Calculated properties

formula, symmetry, theory, result
RbPaAs₂O₆, "R3̄, rhombohedral", r2SCAN, mean Bader charge (Rb) 0.87 e; mean Bader charge (Pa) 3.08 e; mean Bader charge (As) 1.75 e; mean Bader charge (O) -1.24 e
ScRhSb, "F4̄3m, cubic", r2SCAN, mean Bader charge (Sc) 1.61 e; mean Bader charge (Rh) -1.28 e; mean Bader charge (Sb) -0.33 e
SrAuGa4, Cmcm, r2SCAN, mean Bader charge (Sr) 1.34 e; mean Bader charge (Au) -1.22 e; mean Bader charge (Ga) -0.03 e
FrReF8, P4/nmm, r2SCAN, mean Bader charge (Fr) 0.99 e; mean Bader charge (Re) 3.54 e; mean Bader charge (F) -0.57 e
FeRuRh₃, "P2₁/m, monoclinic", r2SCAN, mean Bader charge (Fe) 0.68 e; mean Bader charge (Ru) 0.01 e; mean Bader charge (Rh) -0.23 e
La₅Au₄Ga, "P4/mmm, tetragonal", r2SCAN, mean Bader charge (La) 1.44 e; mean Bader charge (Au) -1.48 e; mean Bader charge (Ga) -1.27 e
C₁₂H₉ClN₂O, "P1̄, triclinic", r²SCAN+rVV10, mean Bader charge (C) 0.25 e; mean Bader charge (H) 0.13 e; mean Bader charge (O) -1.23 e; mean Bader charge (N) -1.32 e; mean Bader charge (Cl) -0.28 e
Cu₅Ge₂, "R3̄m, rhombohedral", r2SCAN, mean Bader charge (Cu) 0.06 e; mean Bader charge (Ge) -0.16 e
RbTi₂Cl₈, "P1̄, triclinic", r²SCAN+U+rVV10, mean Bader charge (Rb) 0.89 e; mean Bader charge (Ti) 1.98 e; mean Bader charge (Cl) -0.61 e
IrPt3B2, C2/m, r2SCAN, mean Bader charge (Ir) -0.28 e; mean Bader charge (Pt) -0.22 e; mean Bader charge (B) 0.47 e
K2HgZnBr6, R3, r²SCAN+rVV10, mean Bader charge (K) 0.86 e; mean Bader charge (Hg) 0.68 e; mean Bader charge (Zn) 1.03 e; mean Bader charge (Br) -0.57 e
CaNi₂O₄, "P1̄, triclinic", r²SCAN+U, mean Bader charge (Ca) 1.59 e; mean Bader charge (Ni) 1.43 e; mean Bader charge (O) -1.11 e
BaSiH6, R-3m, r2SCAN, mean Bader charge (Ba) 1.49 e; mean Bader charge (Si) 2.81 e; mean Bader charge (H) -0.72 e
NaCa₃MgFeSi₄O₁₄, "P1, triclinic", r²SCAN+U, mean Bader charge (Na) 0.90 e; mean Bader charge (Ca) 1.66 e; mean Bader charge (Mg) 1.75 e; mean Bader charge (Fe) 1.90 e; mean Bader charge (Si) 3.30 e; mean Bader charge (O) -1.62 e
TlSmW₂O₈, "C2/c, monoclinic", r2SCAN, mean Bader charge (Tl) 0.85 e; mean Bader charge (Sm) 2.30 e; mean Bader charge (W) 3.07 e; mean Bader charge (O) -1.16 e
Mg₄Pt₃Au, "P4/mmm, tetragonal", r2SCAN, mean Bader charge (Mg) 1.62 e; mean Bader charge (Pt) -1.70 e; mean Bader charge (Au) -1.38 e
In (indium), "Fmmm, orthorhombic", r2SCAN, mean Bader charge (In) 0.00 e
In7GaBi4, C2/m, r²SCAN+rVV10, mean Bader charge (In) 0.21 e; mean Bader charge (Ga) -0.07 e; mean Bader charge (Bi) -0.36 e
BaMn₂TiSi₂O₁₀, "P2₁/m, monoclinic", r²SCAN+U, mean Bader charge (Ba) 1.69 e; mean Bader charge (Mn) 1.82 e; mean Bader charge (Ti) 2.35 e; mean Bader charge (Si) 3.33 e; mean Bader charge (O) -1.43 e
Cs₃LiI₄, "Cmcm, orthorhombic", r²SCAN+rVV10, mean Bader charge (Cs) 0.81 e; mean Bader charge (Li) 0.90 e; mean Bader charge (I) -0.84 e
C14H13BrCl2N2O2PtS, P-1, r²SCAN+rVV10, mean Bader charge (N) -1.26 e; mean Bader charge (H) 0.10 e; mean Bader charge (Pt) 0.60 e; mean Bader charge (C) 0.20 e; mean Bader charge (O) -1.25 e; mean Bader charge (S) 1.41 e
Pd₂TeSe₃, "C2/m, monoclinic", r²SCAN+rVV10, mean Bader charge (Pd) 0.15 e; mean Bader charge (Te) 0.31 e; mean Bader charge (Se) -0.20 e
CsBiBeTe3, P21/m, r²SCAN+rVV10, mean Bader charge (Cs) 0.78 e; mean Bader charge (Bi) 0.87 e; mean Bader charge (Be) 1.54 e; mean Bader charge (Te) -1.06 e
Cs₃PdF₅, "P4/mbm, tetragonal", r2SCAN, mean Bader charge (Cs) 0.91 e; mean Bader charge (Pd) 1.03 e; mean Bader charge (F) -0.75 e
Pd₃PtGe₄, "Pm, monoclinic", r2SCAN, mean Bader charge (Pd) -0.34 e; mean Bader charge (Pt) -0.73 e; mean Bader charge (Ge) 0.44 e
Rb₃NaS₂, "Ibam, orthorhombic", r²SCAN+rVV10, mean Bader charge (Rb) 0.77 e; mean Bader charge (Na) 0.82 e; mean Bader charge (S) -1.56 e
ZrPd₂Ag, "Pmmn, orthorhombic", r2SCAN, mean Bader charge (Zr) 1.76 e; mean Bader charge (Pd) -0.72 e; mean Bader charge (Ag) -0.32 e
KGaAl2Br8, R-3, r²SCAN+rVV10, mean Bader charge (K) 0.90 e; mean Bader charge (Ga) 0.72 e; mean Bader charge (Al) 2.36 e; mean Bader charge (Br) -0.79 e
La2IrAgAu, P4/nmm, r2SCAN, mean Bader charge (La) 1.49 e; mean Bader charge (Ir) -1.70 e; mean Bader charge (Ag) -0.15 e; mean Bader charge (Au) -1.13 e
Zr2ON2, Pnma, r2SCAN, mean Bader charge (Zr) 2.39 e; mean Bader charge (O) -1.34 e; mean Bader charge (N) -1.72 e
BaMg₅Au₃, "Cmcm, orthorhombic", r2SCAN, mean Bader charge (Ba) 1.32 e; mean Bader charge (Mg) 1.44 e; mean Bader charge (Au) -2.85 e
Remeika phase Tb₃Co₄Sn₁₃, -, r2SCAN, mean Bader charge (Tb) 1.52 e; mean Bader charge (Co) -0.58 e; mean Bader charge (Sn) -0.17 e